DFT results

Q: What does SevenNet-l3i5 (machine-learned potential) give for Ni3CaB in P4mm?
A: The Voigt–Reuss–Hill shear modulus is 35.54 GPa, the Young's modulus (Voigt–Reuss–Hill average) is 98.59 GPa, the C11 is 227.3 GPa, the C12 is 86.65 GPa, the C13 is 125.2 GPa and the C33 is 182.3 GPa.